GaAl3As4 [P-43m], (331) surface; DFT-r2SCAN (remark: may be polar); E_surf 1.04 J m-2